Simulation summary

Q: What does r2SCAN on HSE06 geometries give for Al on Hf's site next to Lu on Hf's site in monoclinic HfO2 in P21/c (charge -1, spin 1/2, about C1 symmetry, nucleus: O with 3 Hf at 2.04 to 2.13 Å, 4.92 Å from the atom with the most spin) (remark: this charge is never the stable one; the sign means little, as η is near 1)?
A: The oxygen-17 quadrupole coupling constant (QCC) is -0.48 MHz.

Task: estimate the r2SCAN on HSE06 geometries result for Sr on Hf's site next to W on Hf's site in HfZrO4 in Pc (polar orthorhombic phase, Hf and Zr in alternate (001) planes, charge +1, spin 1/2, about C1 symmetry, nucleus: O with 1 O at 2.08 Å, 2 Zr at 2.20 to 2.33 Å and 2 Hf at 2.21 to 2.24 Å, 2.08 Å from the atom with the most spin) (remark: this charge is never the stable one).
Answer: oxygen-17 quadrupole coupling constant (QCC) -5.23 MHz and Voronoi atomic spin population ρ 0.352 electrons

Task: estimate the r2SCAN on HSE06 geometries result for Sc on Al's site in α-Al2O3 in R-3c (charge -1, spin 1/2, about C1 symmetry, nucleus: O with 3 Al at 1.81 to 1.95 Å and 1 Sc at 2.19 Å, 2.19 Å from the atom with the most spin, the highest in isotropic coupling's size of 3 such).
Answer: oxygen-17 quadrupole coupling constant (QCC) 2.77 MHz and Voronoi atomic spin population ρ 0.017 electrons

Task: estimate the r2SCAN on HSE06 geometries result for the V_O-Si_Zr complex in monoclinic ZrO₂ (charge -1, spin 1/2, on the O site with 3 Zr at a mean 2.09 Å, about C1 symmetry, nucleus: O with 3 Zr at 2.06 to 2.15 Å, 2.95 Å from the atom with the most spin).
Answer: oxygen-17 quadrupole coupling constant (QCC) -0.95 MHz and Voronoi atomic spin population ρ 0.019 electrons

Task: estimate the r2SCAN on HSE06 geometries result for the Ge_Ga-Fe_Ga complex in β-Ga₂O₃ (charge +1, spin 5/2, on the Ga site with 4 O at a mean 1.84 Å and the Ga site with 6 O at a mean 2.00 Å, about C1 symmetry, nucleus: O with 3 Ga at 1.87 to 2.09 Å and 1 Fe at 2.05 Å, 2.05 Å from the atom with the most spin).
Answer: oxygen-17 quadrupole coupling constant (QCC) -2.52 MHz and Voronoi atomic spin population ρ 0.098 electrons